Calculated properties

formula  space group  system  functional  remark  result
monoclinic InGaZnO₄ (IGZO)  P2/m  N–Li defect pair (N_O–Li_Zn), cation-ordered model, O sublattice site surrounded by 2 Ga + 2 Zn at 2.03 Å on average, spin moment 0 μB at charge 0 and 1 μB at charge -1, higher-energy local minimum at charge 0  HSE06  one charge is never the lowest (negative U); a lower electronic state was found; such values missed their lab check  E(q = 0, R_eq of q = -1) − E(q = 0, R_eq of q = 0) 0.64 eV; HR factor, q = 0, starting at the q = -1 geometry 16; effective vibrational quantum ħΩ at charge 0 along the generalized coordinate Q between charge states 0 and -1 30 meV; E(q = -1, R_eq of q = 0) − E(q = -1, R_eq of q = -1) 0.77 eV; HR factor, q = -1, starting at the q = 0 geometry 19; effective vibrational quantum ħΩ at charge -1 along the generalized coordinate Q between charge states 0 and -1 34 meV
reaction Hf(Cp)* → Hf(cyclo[CCHCHCHCH])* + H* on Hf/N-terminated HfN(100)  -  -  RPBE//rev-vdW-DF2  -  activation energy (E_a) relative to the adsorbed reactant state 1.58 eV
orthorhombic TiSi (titanium monosilicide)  Pnma  Ti randomly substituted for Si, Mott two-current model, 6.2 in every 100 lattice sites, equivalent to 12% of Si sites, spins initialized ferromagnetically, lattice vibrations neglected, direction-averaged  r2SCAN + Kubo-Greenwood on PBEsol geometries  spin mixing could raise it; may be somewhat high, as the method gives the perfect crystal a resistivity too; the host has few or slow carriers, so it may be off severalfold; some moments ended antiparallel, which may not be the lowest order; this functional tends to overestimate metals' moments; relaxed without spin  residual electrical resistivity 168 μΩ·cm; specific residual resistivity of the defects ρ_0/c 27 μΩ cm per % of sites
saddle point for the gas-phase Sn(CH₃)₃Cl + HCl → Sn(CH₃)₂Cl₂ + CH₄ protonolysis reaction  -  singlet pathway  ωB97X-D3(BJ)  -  r_Sn–C (breaking bond) 2.29 angstrom; Mayer bond order of the breaking Sn–C bond 0.68; r_H–Cl (breaking bond) 1.60 angstrom; Mayer bond order of the breaking H–Cl bond 0.46; interatomic distance R(Sn-Cl) of the incipient bond 2.84 angstrom; BO_Mayer(Sn–Cl) of the forming bond 0.37